DFT results

formula & symmetry & method & result \\
\hline
monoclinic intermetallic V$_2$W$_3$Mo$_2$ & C2/m, #12 & r2SCAN & V-site V$_{zz}$ -0.20 ×10²¹ V/m²; vanadium electric field gradient (EFG) asymmetry parameter 0.56; absolute value of eQV_zz/h at the vanadium nucleus 0.250 MHz; max. NQR freq. (V) 0.052 MHz; Mo-site V$_{zz}$ 1.72 ×10²¹ V/m²; molybdenum electric field gradient (EFG) asymmetry parameter 0.98 \\
trigonal NiGeIrO$_6$ & P$\bar{3}$1c, #163 & r2SCAN+U & Ni-site V$_{zz}$ -0.65 ×10²¹ V/m²; nickel electric field gradient (EFG) asymmetry parameter 0.40; absolute value of eQV_zz/h at the nickel nucleus 2.55 MHz; max. NQR freq. (Ni) 1.31 MHz; Ge-site V$_{zz}$ 1.96 ×10²¹ V/m²; germanium electric field gradient (EFG) asymmetry parameter 0.44 \\
tetragonal intermetallic ZrCu$_2$Al$_2$ & P4/nmm, #129 & r2SCAN & Zr-site V$_{zz}$ 4.55 ×10²¹ V/m²; zirconium electric field gradient (EFG) asymmetry parameter 0.00; absolute value of eQV_zz/h at the zirconium nucleus 19.4 MHz; max. NQR freq. (Zr) 5.81 MHz \\
CaPbInCl5 & C2/c & r2SCAN+rVV10 & Ca-site V$_{zz}$ 2.20 ×10²¹ V/m²; calcium electric field gradient (EFG) asymmetry parameter 0.38; absolute value of eQV_zz/h at the calcium nucleus 2.17 MHz; max. NQR freq. (Ca) 0.459 MHz; Pb-site V$_{zz}$ 7.58 ×10²¹ V/m²; lead electric field gradient (EFG) asymmetry parameter 0.08 \\
AgInSn & Ima2 & r2SCAN & Sn-site V$_{zz}$ -3.88 ×10²¹ V/m²; tin electric field gradient (EFG) asymmetry parameter 0.84 \\
MgZnTe2 & I-42d & r2SCAN+rVV10 & Mg-site V$_{zz}$ 0.21 ×10²¹ V/m²; magnesium electric field gradient (EFG) asymmetry parameter 0.00; absolute value of eQV_zz/h at the magnesium nucleus 1.03 MHz; max. NQR freq. (Mg) 0.309 MHz; Zn-site V$_{zz}$ -0.24 ×10²¹ V/m²; zinc electric field gradient (EFG) asymmetry parameter 0.00 \\
Hf3Ti3CoAs2 & P-62m & r2SCAN & As-site V$_{zz}$ -3.50 ×10²¹ V/m²; arsenic electric field gradient (EFG) asymmetry parameter 0.00; absolute value of eQV_zz/h at the arsenic nucleus 26.3 MHz; max. NQR freq. (As) 13.1 MHz \\
AcRhPO & P4/nmm & r2SCAN & Ac-site V$_{zz}$ 2.95 ×10²¹ V/m²; actinium electric field gradient (EFG) asymmetry parameter 0.00; P-site V$_{zz}$ -2.37 ×10²¹ V/m²; phosphorus electric field gradient (EFG) asymmetry parameter 0.00; O-site V$_{zz}$ 1.25 ×10²¹ V/m²; oxygen electric field gradient (EFG) asymmetry parameter 0.00 \\